{"formula": "cubic (NO)(PF6)", "sg": "#205", "xc": "r²SCAN+rVV10", "ρ [g cm⁻³]": 2.80, "energy relative to competing phases [meV per atom]": 9, "cohesive energy per atom [eV atom⁻¹]": 3.97}
{"formula": "orthorhombic Pd3P4S2", "sg": "#61", "xc": "r²SCAN+rVV10", "ρ [g cm⁻³]": 5.31, "energy relative to competing phases [meV per atom]": 9, "cohesive energy per atom [eV atom⁻¹]": 4.23}